Calculated properties

According to r²SCAN, the (100) surface of TiVC (space group I-4m2) (4.1 Å film) has a surface energy σ of 2.09 J m⁻². At the DFT-LDA level, the (112̄0) surface plane of Ga₃AlP₂Sb₂ (space group #160) (10.2 Å film) (remark: doubtful: it includes the strain energy of another functional's geometry) shows a surface energy σ of 0.65 J m⁻². At the PET-OMat-S (machine-learned potential) level, the (100) surface plane of CrPd₈ (space group #139) (12.3 Å film) (remark: not the ground state) shows a surface energy σ of 1.66 J m⁻². At the DFT-LDA level, the (110) surface plane of MgCu₂SiS₂Se₂ (space group #42) (11.0 Å film) (remark: doubtful: it includes the strain energy of another functional's geometry) shows a surface energy σ of 0.92 J m⁻².